Simulation summary

Task: estimate the v2-sregTM result for AgZnIn2 (R-3m).
Answer: density of states N(E) averaged over approximately EF ± 0.2 eV 0.335 states/eV per atom

Q: What does PBEsol give for In4AlN4Sb (R3m)?
A: The density of states N(E) averaged over approximately EF ± 0.2 eV is 0.140 states/eV per atom.